formula & system & method & remark & core-level Hf 4f7/2 binding energy (from the vacuum level of the adsorbate-free surface, calibrated to one measured line) [eV] \\
\hline
clean m-HfO₂(1̄11) & surface Hf atom (bonded to 6 O, and to F of the adsorbate; 1.4 Å below the adsorbate-free surface's top heavy atom) beside intact adsorbed XeF2, θ = 0.76 nm⁻² & r2SCAN ΔSCF on r2SCAN+rVV10 geometries & its lab check passed, but had no case like this; its calibration, in a metal, may not carry over; at best metastable, as a reacted form is lower; less sure for a transition metal in a compound & 21.75 \\